DFT results

monoclinic SnC₃Si₈ (space group Cm); PBE (remark: doubtful: it includes the strain energy of another functional's geometry); mixing enthalpy with respect to Cm SnSi₂ and Cm CSi₂: -36.77 meV per atom